DFT results

[r2SCAN+rVV10] HfAuBa₂Se₅ [Cmc2₁]: formation energy per atom = -1.56 eV per atom